Calculated properties

Within DFT (r2SCAN), an arsenic dopant on a phosphorus site in Mo<sub>3</sub>P (C2) (substitution level 1/8) is found to have a substitutional energy of 1.34 eV. A niobium dopant on a titanium site in TiNi<sub>2</sub>ZnAl<sub>4</sub> (I4/mmm) (substitution level 1/4) was studied in r2SCAN+SOC (remark: doubtful: it includes the strain energy of another functional's geometry), where its substitutional energy equals -0.14 eV. Al substituting for Ge in Ta2Ge (Pnma) (1 in 8) was studied in hybrid DFT (HSE06), where its substitutional energy equals 0.49 eV. Within hybrid DFT (HSE06), a germanium dopant on an indium site (next to 3 As and 1 P) in In<sub>2</sub>Ga<sub>3</sub>P<sub>2</sub>As<sub>3</sub> (Cm) (substitution level 1/6) (remark: doubtful: it includes the strain energy of another functional's geometry) is found to have a substitutional energy of 1.25 eV. An indium dopant on a cadmium site (site 2 of 3) in Cd<sub>3</sub>Zn<sub>2</sub>S<sub>5</sub> (Cm) (substitution level 1/9) was studied in DFT (r2SCAN), where its substitutional energy equals 1.09 eV. Within hybrid DFT (HSE06), Ni substituting for Pd (next to 1 In, 6 Pd and 7 Ti) in Ti2Pd3In (P-3m1) (1 in 18) is found to have a substitutional energy of 0.51 eV. Br substituting for O (next to 1 Mg and 3 Nb) in Mg3Nb6O11 (P-3m1) (1 in 22) was studied in SevenNet-l3i5 (machine-learned potential), where its substitutional energy equals 3.25 eV. Within DFT-LDA, As substituting for S in Ti4C2SSe (P-6m2) (1 in 4) (remark: doubtful: it includes the strain energy of another functional's geometry) is found to have a substitutional energy of 2.00 eV. Within PET-MAD-S 1.6 (machine-learned potential), Bi substituting for S in GaS (R-3m) (1 in 26) (remark: doubtful: it includes the strain energy of another functional's geometry) is found to have a substitutional energy of 2.71 eV. A silver dopant on a germanium site in hexagonal Mn<sub>3</sub>Ge (substitution level 1/6) was studied in hybrid DFT (HSE06) (remark: doubtful: it includes the strain energy of another functional's geometry), where its substitutional energy equals -0.58 eV. Cu substituting for Ni in NiBiTe (Pmn21) (1 in 8) was studied in optB86b-vdW (remark: doubtful: it includes the strain energy of another functional's geometry), where its substitutional energy equals 0.48 eV. Within DFT (r2SCAN), a chromium dopant on an indium site in In<sub>2</sub>S<sub>3</sub> (R-3c) (substitution level 1/12) is found to have a substitutional energy of -0.37 eV. Within DFT (PBEsol), an arsenic dopant on a silicon site in Ga<sub>2</sub>SiTe (I-42d) (substitution level 1/8) is found to have a substitutional energy of -0.06 eV. A chlorine dopant on a tellurium site (6-fold site) in GeAs<sub>2</sub>Te<sub>4</sub> (R-3m) (substitution level 1/16) was studied in DFT (r2SCAN) (remark: doubtful: it includes the strain energy of another functional's geometry), where its substitutional energy equals -0.37 eV. Ni substituting for Cu in La8CoCu2 (C2/m) (1 in 6) was studied in BEEF-vdW (remark: doubtful: it includes the strain energy of another functional's geometry), where its substitutional energy equals -0.36 eV. Within DFT (PBEsol), a copper dopant on a gold site (site 2 of 2) in SrAuAs (P-6m2) (substitution level 1/12) is found to have a substitutional energy of 0.44 eV.